Calculations on the Er-Zr-Co compound ErZrCo<sub>2</sub> (Fm-3m) with PBEsol yield a volume of 16.2 Å³ per atom.
With PBEsol, we obtain for CdGaAlSe<sub>3</sub>Te (P1) (remark: without LO-TO splitting) a highest zone-center phonon frequency of 357 cm⁻¹.
Calculations on La<sub>3</sub>Ag<sub>2</sub>NiGa<sub>2</sub>Sn (Imm2) with HSE06 (remark: doubtful: it includes the strain energy of another functional's geometry) yield a formation energy of -0.54 eV per atom.
Calculations on the W-Ru-Co-Al compound WRuCoAl (Pmmm) with HSEsol yield a volume of 13.3 Å³ per atom.
With PBEsol, we obtain for MgZn<sub>3</sub>Se<sub>3</sub>Te (Amm2) a formation energy of -0.72 eV per atom.
With r2SCAN+rVV10, we obtain for TiPtGe (titanium platinum germanide) (P-43m) a density of states within about 0.4 eV of the Fermi level of 0.503 states/eV per atom.
Calculations on Ti<sub>2</sub>VMoC<sub>4</sub> (titanium vanadium molybdenum carbide) (C2/m) with LDA yield a density of states within about 0.2 eV of the Fermi level of 0.407 states/eV per atom.
Calculations on TaNO<sub>2</sub>F<sub>6</sub> (C2/m) with DD-RSH-CAM yield a calculated band gap of 10.32 eV.
Calculations on the Ta-Cu compound TaCu<sub>3</sub> (Fm-3m) with EAM (force field) yield an elastic constant C11 of 107.0 GPa, an elastic constant C12 of 129.9 GPa and an elastic constant C44 of 76.43 GPa.
With TPSS, we obtain for the Ta-Ir-Al compound Ta<sub>2</sub>IrAl<sub>3</sub> (P6<sub>3</sub>/mmc) a density of states within about 0.4 eV of the Fermi level of 0.520 states/eV per atom.
With PET-OMat-S (machine-learned potential), we obtain for CsTiSe<sub>2</sub> (cesium titanium selenide) (C2/c) a lowest optical phonon at the zone centre (negative if imaginary) of 25.89 cm⁻¹.
Calculations on tantalum disulfide (R3m) (at 6 GPa) with HSE12s yield a density of states within about 0.2 eV of the Fermi level of 0.602 states/eV per atom and a mean Fermi velocity of 3.394 10⁵ m/s.
With rev-vdW-DF2, we obtain for NbOBrI<sub>2</sub> (C2/m) (at 2 GPa) a calculated band gap of 0.72 eV.
With MS-PBEl, we obtain for Al<sub>8</sub>C<sub>2</sub>S<sub>7</sub>O (Cm) a volume of 19.0 Å³ per atom.
Calculations on BaSrRu<sub>2</sub>O<sub>6</sub> (barium strontium ruthenium oxide) (Imm2) with r²SCAN yield a density of 6.890 g/cm³, a mean distance to the nearest neighbour of 2.118 Å, a lattice constant a of 5.619 Å, a lattice constant b of 7.933 Å, a lattice constant c of 5.657 Å and a mean distance from the Ru site to its 6 nearest neighbours of 2.001 Å.
Calculations on SnPb<sub>4</sub>S<sub>2</sub>Te<sub>3</sub> (I4mm) (+1.6% biaxial strain in the (001) plane) with HSE06 yield a volume of 32.3 Å³ per atom.